{"formula": "monoclinic CuRhLa2", "sg": "P21/m", "xc": "r²SCAN", "unscreened intraband plasma energy [eV]": 3.98, "minimum Drude plasma frequency over polarization directions [eV]": 3.39, "localized surface plasmon resonance quality factor −ε1/ε2 at 633 nm": 0.03, "solar absorptance of an opaque sample [%]": 43, "visible light transmittance of a 10 nm film [%]": 26, "mean interband ε″ (800–2500 nm)": 26}
{"formula": "Cu3Au8Al2", "sg": "Cmmm", "xc": "r²SCAN", "unscreened intraband plasma energy [eV]": 7.21, "minimum Drude plasma frequency over polarization directions [eV]": 6.79, "localized surface plasmon resonance quality factor −ε1/ε2 at 633 nm": 2.9, "solar absorptance of an opaque sample [%]": 17, "visible light transmittance of a 10 nm film [%]": 41, "hyperbolic window width [eV]": 0.00}
{"formula": "ScMg2Pt", "sg": "F-43m", "xc": "r²SCAN", "unscreened intraband plasma energy [eV]": 4.22, "lowest volume plasmon energy Ep [eV]": 12.98, "solar absorptance of an opaque sample [%]": 47, "visible light transmittance of a 10 nm film [%]": 32, "mean interband ε″ (800–2500 nm)": 20}
{"formula": "orthorhombic Ga3RhLa", "sg": "Cmcm", "xc": "r²SCAN", "unscreened intraband plasma energy [eV]": 3.48, "minimum Drude plasma frequency over polarization directions [eV]": 2.90, "lowest volume plasmon energy Ep [eV]": 13.70, "localized surface plasmon resonance quality factor −ε1/ε2 at 633 nm": 0.02, "solar absorptance of an opaque sample [%]": 45, "visible light transmittance of a 10 nm film [%]": 28}
{"formula": "Sr2AuSn3", "sg": "Fmmm", "xc": "r²SCAN", "unscreened intraband plasma energy [eV]": 2.10, "minimum Drude plasma frequency over polarization directions [eV]": 1.41, "lowest volume plasmon energy Ep [eV]": 11.35, "solar absorptance of an opaque sample [%]": 53, "visible light transmittance of a 10 nm film [%]": 25, "hyperbolic window width [eV]": 0.00}
{"formula": "tetragonal La5SbSe4", "sg": "I4/mmm", "xc": "r2SCAN+rVV10", "unscreened intraband plasma energy [eV]": 4.41, "minimum Drude plasma frequency over polarization directions [eV]": 4.13, "lowest volume plasmon energy Ep [eV]": 11.34, "solar absorptance of an opaque sample [%]": 54, "visible light transmittance of a 10 nm film [%]": 64, "hyperbolic window width [eV]": 0.00}
{"formula": "tetragonal CuNiLaSi2", "sg": "I-4m2", "xc": "r²SCAN", "unscreened intraband plasma energy [eV]": 5.16, "minimum Drude plasma frequency over polarization directions [eV]": 4.77, "lowest volume plasmon energy Ep [eV]": 15.06, "solar absorptance of an opaque sample [%]": 47, "visible light transmittance of a 10 nm film [%]": 35, "hyperbolic window width [eV]": 0.00}
{"formula": "tetragonal SnGa3Ir4Sr2", "sg": "P-4m2", "xc": "r²SCAN", "unscreened intraband plasma energy [eV]": 4.17, "minimum Drude plasma frequency over polarization directions [eV]": 2.81, "lowest volume plasmon energy Ep [eV]": 13.01, "localized surface plasmon resonance quality factor −ε1/ε2 at 633 nm": 0.17, "solar absorptance of an opaque sample [%]": 40, "visible light transmittance of a 10 nm film [%]": 23}